Simulation summary

DFT (r2SCAN) predicts that monoclinic BaCoTe2O8 (100) (space group C2/m) (12.7 Å film) has an electron affinity χ of 4.97 eV. HSE12s predicts that a (1 0 0)-oriented In$_{3}$Al$_{2}$Sb$_{5}$ surface (space group I-4m2) (9.0 Å thick) has an E$_{vac}$ − E$_{VBM}$ of 5.02 eV. hybrid DFT (HSE06) gives a (1 1 0)-oriented Ta$_{3}$Mo surface (space group Fm-3m) (6.9 Å thick) a calculated band gap of 0.00 eV. hybrid DFT (HSE06) predicts that a neutral O vacancy (3-fold site) in NaInGe2O6 (space group C2/c) (40-atom cell) has an average outward displacement of the defect's nearest neighbors of -0.298 Å and a maximum host-atom displacement of 0.325 Å. r2SCAN+rVV10 predicts that a neutral N-site vacancy (VN) (next to 2 Ga and 2 Zn) in ZnGa$_{2}$SnN$_{4}$ (space group Pmm2) (32 atoms per supercell, pure elements as reference) (remark: doubtful: it includes the strain energy of another functional's geometry) has a formation enthalpy of 2.73 eV. hybrid DFT (HSE06) predicts that CdPbS$_{2}$ (space group C2/m) has a calculated band gap of 1.32 eV. DFT-PBEsol predicts that a (1 0 0)-oriented SnZn$_{2}$Sb$_{2}$ surface (space group I4cm) (4.2 Å thick) has a γ$_{surf}$ of 0.45 J/m2. DFT-PBEsol gives BaIrRhP$_{2}$ (space group I-4m2) a cell volume per atom of 19.3 Å^3/atom. hybrid DFT (HSE06) gives a (1 1 0)-oriented ScAg$_{2}$Zn surface (space group P4mm) (4.7 Å thick) a density of states N(E) averaged over approximately E$_{F}$ ± 0.2 eV of 0.697 states/eV per atom. WC predicts that a neutral I vacancy in Ba2H3I (space group P-3m1) (24-atom cell, from the pure elements) (remark: doubtful: it includes the strain energy of another functional's geometry) has a formation enthalpy of 3.78 eV. DFT-PBEsol predicts that a neutral native Ag interstitial (Ag$_{i}$) in Ca$_{5}$Ag$_{3}$ (space group Fmmm) (supercell of 32 atoms) has a density of states N(E) averaged over approximately E$_{F}$ ± 0.4 eV of 0.663 states/eV per atom. MACE-MPA-0 (machine-learned potential) gives MoTlO$_{4}$ (space group Cmmm) a cell volume per atom of 13.5 Å^3/atom. MACE-MPA-0 (machine-learned potential) gives LaIrAl$_{2}$ (space group Cmcm) a bulk modulus B of 76 GPa. MACE-MPA-0 (machine-learned potential) predicts that the (0001) surface of Zr3NO (space group R-3) (20.8 Å film) has a γ$_{surf}$ of 1.44 J/m2. PBEsol+SOC gives TaNbCrRu (space group P4mm) a density of states N(E) averaged over approximately E$_{F}$ ± 0.2 eV of 0.442 states/eV per atom. DFT (r2SCAN) predicts that Cs$_{3}$K$_{2}$RbS$_{6}$ (space group Imm2) has a Debye temperature (elastic) of 120.3 K.